Simulation summary

| crystal | symmetry | case | theory | remark | isotropic hyperfine coupling constant of ⁶⁷Zn [MHz] | ⁶⁷Zn anisotropic hyperfine constant b (A∥ = a + 2b) [MHz] |
|---|---|---|---|---|---|---|
| wurtzite ZnO | P63mc | Mg on Zn's site next to a vacancy of Zn, charge -1, spin 1/2, about Cs symmetry, nucleus: Zn with 4 O at 1.96 to 1.98 Å, 3.55 Å from the atom with the most spin | PBEsol on HSE06 geometries | the isotropic part lacks core polarization | -2.93 | -0.43 |